First-principles data

| formula | symmetry | case | functional | remark | result |
|---|---|---|---|---|---|
| tetragonal PtNi₂Al | I-4m2 | - | HSE06 | - | calculated E_gap 0.0 eV |
| Sn2SiGe5 | Cm | - | PBEsol | - | volume per atom 25 Å^3/atom |
| hexagonal Ti₄ZnAlN₂ | P-6m2 | - | HSEsol | - | calculated E_gap 0.0 eV |
| trigonal ScSiTe₃ | P-31m | - | DD-r²SCANH | - | calculated E_gap 1.3 eV |
| InGaSb2 | P-4m2 | - | PBEsol | - | volume per atom 32 Å^3/atom |
| orthorhombic Ti₃TaO₇ | C222₁ | - | r2SCAN | doubtful | volume per atom 11 Å^3/atom |
| rhombohedral zinc carbodiimide | R-3m | biaxially strained by -2.4% in the (11-20) plane | PBEsol+U | - | elastic strain energy 12.52 meV per atom; average in-plane stress (σ_xx + σ_yy)/2 (tensile > 0) -8.009 GPa |
| FrK3F4 | Cmmm | - | HISS+SOC | - | calculated E_gap 7.6 eV |
| tetragonal TiRuAl₅ | P4/mmm | - | HSE06 | - | density of states N(E) averaged over approximately E_F ± 0.2 eV 0.296 states/eV per atom |
| VIr3Al2 | P4/mmm | - | HISS | - | calculated E_gap 0.0 eV |
| monoclinic InGaSb₂Se₂Te₄ | Pm | - | BEEF-vdW | - | density of states N(E) averaged over approximately E_F ± 0.2 eV 0.141 states/eV per atom |
| orthorhombic YRhPtAu | Pmmm | - | PET-OMAD-S (machine-learned potential) | - | formation energy -0.8 eV/atom |
| SrMnSn | P4/nmm | on the lattice of BaMnSn | HISS | - | calculated E_gap 0.3 eV |
| orthorhombic ZrWB₄ | Immm | - | r2SCAN | - | density of states N(E) averaged over approximately E_F ± 0.2 eV 0.257 states/eV per atom; Voigt–Reuss–Hill shear modulus 213.4 GPa; Hill-averaged Young's modulus 513.5 GPa; ν (Hill average) 0.203; v_L (polycrystal) 7.814 km/s; polycrystalline transverse sound velocity 4.770 km/s |
| monoclinic InAt₃ | C2/m | - | r²SCAN+D4 | doubtful: it includes the strain energy of another functional's geometry | formation energy -0.7 eV/atom |
| orthorhombic AlBN₂ | Pmn2₁ | biaxially strained by +1% in the (100) plane | PBEsol | - | volume per atom 8 Å^3/atom |